Computed values

Crystal & Symmetry & System & expt. & Functional & Remark & IP [eV] \\
\hline
Al₂PSb & R3m & (11-20) facet, 8.2 Å film & - & PW91 & - & 5.03 \\
In₄Ga₂SeS₅ & - & ultrathin sheet & - & PBE & doubtful & 6.11 \\
InTe & P-6m2 & ultrathin sheet, 2 layers & - & PBE+D3(BJ) & doubtful & 5.03 \\
NaSnP & P63mc & (11-20) surface, 5.8 Å film & - & r²SCAN & - & 4.36 \\
WMoTe₄ & Cm & ultrathin sheet, 3 layers & - & PBE+D3(BJ) & doubtful & 4.68 \\
GaNbO₄ & C2/m & (001) facet, 12.6 Å film & - & optB88-vdW & - & 7.25 \\
wurtzite CdSe & P63mc & (10-10) surface, 7.5 Å film & CdSe (P63mc): ionisation energy 6.65 eV & HSE06@PBE & - & 6.21 \\
zinc-blende SnC & F-43m & (110) surface, 7.1 Å film, hydrogen-capped & - & PBEsol & - & 4.57 \\